{"formula": "a-Ga-Zn-O (cation ratio Ga:Zn = 1:5)", "case": "Ga atom (with a share of the trapped electrons; neighbours O at 1.84, 1.86 and 1.95 Å; nearest metal Ga at 2.41 Å; 2.73 Å from the defect) at interstitial H (charge -1; as a hydroxyl; nearest metals Ga at 2.3 Å, Zn at 2.6 Å, Zn at 2.7 Å, Ga at 2.7 Å and Ga at 3.4 Å)", "xc": "HSE06 ΔSCF on r2SCAN geometries", "remark": "not checked against measurements; a learned potential made the glass; metals trap two of the electrons, and in HSE06 such forms are almost never as stable as charge +1; without the cell's charged background, about 0.2 eV higher per unit of positive charge", "Ga 2p XPS binding energy shift vs. the mean over Ga atoms in the defect-free film [eV]": -0.73}
{"formula": "a-Ga-Zn-O (cation ratio Ga:Zn = 1:1)", "case": "Ga atom (neighbours O at 1.80, 1.85 and 1.87 Å; H at 1.57 Å; nearest metal Zn at 3.00 Å; 1.57 Å from the defect) at an O vacancy holding two H (charge 0; as two H on metals; the missing O was bonded to 2 Ga and 1 Zn; nearest metals Ga at 1.7 Å, Ga at 2.0 Å, Zn at 2.4 Å, Zn at 3.0 Å and Zn at 3.3 Å)", "xc": "LAK ΔSCF on r2SCAN geometries", "remark": "not checked against measurements; a learned potential made the glass", "Ga 2p XPS binding energy shift vs. the mean over Ga atoms in the defect-free film [eV]": -0.57}